DFT results

We ran r2SCAN+rVV10 on C12H8N4O14Pr2 (space group #15) and found that its elastic tensor component C44 is 21.4 GPa, its elastic tensor component C55 is 9.1 GPa, its elastic tensor component C66 is 8.1 GPa, its elastic tensor component C15 is 9.4 GPa, its elastic tensor component C25 is -0.1 GPa and its elastic tensor component C35 is -1.1 GPa.
When LiC2HO4·H2O (space group #1) is calculated with DFT (r2SCAN), the elastic tensor component C24 is 14.6 GPa, the elastic tensor component C25 is -3.3 GPa, the elastic tensor component C26 is -35.5 GPa, the elastic tensor component C34 is 3.8 GPa, the elastic tensor component C35 is 9.8 GPa and the elastic tensor component C36 is -5.1 GPa.
We ran DFT (r2SCAN) on HfPd2Sb (space group #194) and found that its elastic tensor component C11 is 224 GPa, its elastic tensor component C12 is 164 GPa, its elastic tensor component C13 is 110 GPa, its elastic tensor component C33 is 184 GPa and its elastic tensor component C44 is 42.2 GPa.
When bixbyite-type Pm2O3 is calculated with DFT (r2SCAN), the elastic tensor component C11 is 197 GPa, the elastic tensor component C12 is 108 GPa and the elastic tensor component C44 is 63.4 GPa.
We ran DFT (r2SCAN) on AgAsS2 (space group #148) and found that its elastic tensor component C15 is 0.5 GPa.
We ran DFT (r2SCAN) on SnMg2N (space group #194) and found that its elastic tensor component C11 is 176 GPa, its elastic tensor component C12 is 73.4 GPa, its elastic tensor component C13 is 13.6 GPa, its elastic tensor component C33 is 130 GPa and its elastic tensor component C44 is 8.1 GPa.
When VIr2Pt (space group Ama2) is calculated with DFT (r2SCAN), the elastic tensor component C11 is 582 GPa, the elastic tensor component C12 is 202 GPa, the elastic tensor component C13 is 210 GPa, the elastic tensor component C22 is 569 GPa, the elastic tensor component C23 is 190 GPa and the elastic tensor component C33 is 559 GPa.
When chalcostibite CuSbS2 is calculated with r2SCAN+rVV10, the elastic tensor component C11 is 117 GPa, the elastic tensor component C12 is 28.1 GPa, the elastic tensor component C13 is 28.3 GPa, the elastic tensor component C22 is 108 GPa, the elastic tensor component C23 is 42.1 GPa and the elastic tensor component C33 is 81.4 GPa.
We ran DFT (r2SCAN) on NiP4 (space group #14) and found that its elastic tensor component C46 is -5.3 GPa.
When ordered Mg0.5Hg0.5O (space group #15) is calculated with DFT (r2SCAN), the elastic tensor component C11 is 292 GPa, the elastic tensor component C12 is 59.7 GPa, the elastic tensor component C13 is 78.0 GPa, the elastic tensor component C22 is 176 GPa, the elastic tensor component C23 is 37.3 GPa and the elastic tensor component C33 is 161 GPa.
When V3Cr8Al (space group P3m1) is calculated with DFT (r2SCAN), the elastic tensor component C11 is 365 GPa, the elastic tensor component C12 is 167 GPa, the elastic tensor component C13 is 169 GPa, the elastic tensor component C33 is 344 GPa, the elastic tensor component C44 is 69.1 GPa and the elastic tensor component C14 is -0.7 GPa.
When GaCrRu2 (space group #123) is calculated with DFT (r2SCAN), the elastic tensor component C11 is 380 GPa, the elastic tensor component C12 is 165 GPa, the elastic tensor component C13 is 168 GPa, the elastic tensor component C33 is 380 GPa, the elastic tensor component C44 is 154 GPa and the elastic tensor component C66 is 156 GPa.
When Mn2NbP12 (space group #15) is calculated with DFT (r2SCAN), the elastic tensor component C46 is 11.4 GPa.
When Co2PtAl3 (space group P4/mmm) is calculated with DFT (r2SCAN), the elastic tensor component C11 is 271 GPa, the elastic tensor component C12 is 146 GPa, the elastic tensor component C13 is 140 GPa, the elastic tensor component C33 is 278 GPa, the elastic tensor component C44 is 128 GPa and the elastic tensor component C66 is 130 GPa.
When Zn6Sr2Si3 (space group #189) is calculated with DFT (r2SCAN), the elastic tensor component C11 is 145 GPa, the elastic tensor component C12 is 42.2 GPa, the elastic tensor component C13 is 24.2 GPa, the elastic tensor component C33 is 141 GPa and the elastic tensor component C44 is 42.2 GPa.
When La6P2Te3Se (space group C2/m) is calculated with r2SCAN+rVV10, the elastic tensor component C11 is 154 GPa, the elastic tensor component C12 is 21.4 GPa, the elastic tensor component C13 is 28.9 GPa, the elastic tensor component C22 is 115 GPa, the elastic tensor component C23 is 65.6 GPa and the elastic tensor component C33 is 108 GPa.